Computed values

r2SCAN+rVV10 predicts that a film of Ga(010) on orthorhombic perovskite-structured CaTiO$_3$(001) has an interface spacing of 1.87 Å.